First-principles data

O vacancy near the a-HfO2/monolayer-WS2 interface, a-HfO2 side, 5.2 Å from interface 1, site with 4 Hf nearest neighbors | HISS (remark: one site in one model; one charge is only metastable; the same calculation in HSE06 missed its lab check) | ε(+1/0) − E_VBM (monolayer WS2) 2.33 eV